With PBEsol, we obtain for Ta₆₀Si₁₅C₂₅ with an amorphous structure (melt-and-quench method) (remark: some light atoms bonded to each other; a learned potential made the glass) a minimum Si–Si nearest-neighbour separation of 2.28 angstrom, a d_min(Si–C) of 1.89 angstrom, a d_min(Si–Ta) of 2.39 angstrom, a minimum C–C nearest-neighbour separation of 1.44 angstrom, a d_min(C–Ta) of 2.03 angstrom and a minimum Ta–Ta nearest-neighbour separation of 2.55 angstrom.